Formula, System, Functional, Remark, Result
amorphous In-Ga-Zn oxide (In:Ga:Zn = 3:1:1), "O atom (bonded to 3 In and 1 Zn; 3.99 Å from the defect) at interstitial H (charge +1; as a hydroxyl; nearest metals In at 2.6 Å, In at 2.6 Å, In at 2.8 Å, In at 2.9 Å and In at 3.1 Å)", r2SCAN meta-GGA, such values missed their lab check; a learned potential made the glass, nuclear quadrupole coupling constant C_Q of ¹⁷O 3.01 MHz; electric field gradient asymmetry parameter 0.19
melt-quenched amorphous InGaZnO4 (quench rate 3 K/ps), "O atom (bonded to 2 In and 1 Ga; to 2 In and 2 Ga without the defect; 3.31 Å from the defect) at an O vacancy (charge +2; the missing O was bonded to 1 In, 1 Ga and 2 Zn; nearest metals Zn at 1.8 Å, Zn at 1.8 Å, Ga at 2.7 Å, In at 3.0 Å and Zn at 3.0 Å)", r2SCAN meta-GGA, such values missed their lab check; a learned potential made the glass; includes a lasting rearrangement of the glass, nuclear quadrupole coupling constant C_Q of ¹⁷O 2.82 MHz; electric field gradient asymmetry parameter 0.75
amorphous In-Ga-Zn oxide (In:Ga:Zn = 5:1:6), "O atom (neighbours Ga at 1.92 Å (which has 5 O), In at 2.25 Å (5 O), In at 2.27 Å (5 O), In at 2.43 Å (6 O), In at 2.51 Å (6 O); 2.55 Å from the defect) at interstitial H (charge -1; as H on metal; nearest metals In at 2.1 Å, In at 2.2 Å, In at 2.2 Å, In at 2.9 Å and Zn at 2.9 Å)", HSE06 on r²SCAN geometries, "such values missed their lab check; a learned potential made the glass; usually not the lowest form at this charge; the sign means little, as η is near 1", nuclear quadrupole coupling constant C_Q of ¹⁷O 1.97 MHz; electric field gradient asymmetry parameter 0.98
a-InGaZnO (In:Ga:Zn = 4:2:3), "O atom (bonded to 2 In and 2 Zn at 2.02 to 2.26 Å), quenched structure 3, no defects", HSE06 on r²SCAN geometries, such values missed their lab check; a learned potential made the glass, nuclear quadrupole coupling constant C_Q of ¹⁷O -1.52 MHz
amorphous In-Ga-Zn oxide (In:Ga:Zn = 3:1:2), "O atom (bonded to 2 In and 1 Zn at 1.90 to 2.06 Å), defect-free, quenched sample 3", r²SCAN with semicore states, such values missed their lab check; a learned potential made the glass, nuclear quadrupole coupling constant C_Q of ¹⁷O 5.87 MHz
a-In-Zn-O (cation ratio In:Zn = 1:3), "O atom (bonded to 2 In and 2 Zn; 3.42 Å from the defect) at an O vacancy holding one H (charge -1; as H on metal; the missing O was bonded to 1 In and 3 Zn; nearest metals Zn at 1.5 Å, Zn at 2.0 Å, Zn at 2.1 Å, In at 2.1 Å and In at 3.5 Å)", r2SCAN meta-GGA, "such values missed their lab check; a learned potential made the glass; it may ionize in a larger cell; metals trap two of the electrons, and in HSE06 such forms are almost never as stable as charge +1", nuclear quadrupole coupling constant C_Q of ¹⁷O 1.56 MHz; electric field gradient asymmetry parameter 0.85
a-InGaZnO (In:Ga:Zn = 1:1:4), "O atom (bonded to 1 In and 3 Zn; 3.34 Å from the defect) at an O vacancy (charge +2; the missing O was bonded to 1 In and 3 Zn; nearest metals Zn at 2.4 Å, Zn at 2.4 Å, Zn at 2.4 Å, In at 2.6 Å and Zn at 3.1 Å)", LAK on r²SCAN geometries, such values missed their lab check; a learned potential made the glass; includes a lasting rearrangement of the glass, nuclear quadrupole coupling constant C_Q of ¹⁷O -2.27 MHz
a-InGaZnO (In:Ga:Zn = 5:1:3), "O atom (bonded to 2 In and 1 Zn at 1.90 to 2.08 Å), quenched structure 3, no defects", r2SCAN meta-GGA, such values missed their lab check; a learned potential made the glass, nuclear quadrupole coupling constant C_Q of ¹⁷O 3.41 MHz; electric field gradient asymmetry parameter 0.84
a-InGaZnO (In:Ga:Zn = 1:3:2), "O atom (bonded to 2 Ga and 1 Zn; 3.72 Å from the defect) at interstitial H (charge -1; as a hydroxyl; nearest metals Zn at 2.4 Å, In at 2.7 Å, Ga at 2.7 Å, Zn at 2.7 Å and In at 2.8 Å)", r2SCAN meta-GGA, "such values missed their lab check; a learned potential made the glass; metals trap two of the electrons, and in HSE06 such forms are almost never as stable as charge +1; includes a lasting rearrangement of the glass", nuclear quadrupole coupling constant C_Q of ¹⁷O -3.07 MHz; electric field gradient asymmetry parameter 0.47
a-InGaZnO (In:Ga:Zn = 2:1:1), "O atom (bonded to 3 In and 1 Ga at 1.95 to 2.44 Å), quenched structure 4, no defects", HSE06 on r²SCAN geometries, such values missed their lab check; a learned potential made the glass, nuclear quadrupole coupling constant C_Q of ¹⁷O 3.30 MHz